Computed values

r²SCAN+U run on Fe2AlCrO6 (Pna21) finished: enthalpy of formation = -2.28 eV per atom
r2SCAN meta-GGA run on W2Fe3Co (R-3m) finished: magnetic moment per atom = 1.51 μB per atom
r²SCAN+U fit to orders run on Mn4VO10 (P42/mnm), transition: Néel finished: Curie-Weiss temperature from energy mapping = -13 K
r²SCAN+rVV10 run on Cu3Mg3MnO8 (C2/m) finished: theoretical bandgap energy = 0.87 eV
r2SCAN meta-GGA run on TaW2Ge (P4/mmm) finished: magnetic moment per atom = 0.00 μB per atom
AFQMC on cohesion (with the RPA's size correction) run on KAlSiSe4 (I222) finished: E_coh (AFQMC) = 3.86 eV per atom, relative correlation contribution to the cohesive energy = 38 %
r²SCAN, under hydrostatic pressure run on 4H-AlN finished: bulk modulus B under hydrostatic conditions = 211 GPa
r2SCAN meta-GGA run on Sc2MoFe3 (P63/mmc) finished: calculated density = 6.36 g/cc, E_hull (compound itself excluded from the hull) = 78 meV atom⁻¹, cohesive energy per atom = 4.66 eV per atom, density of states at the Fermi level = 0.86 per eV per atom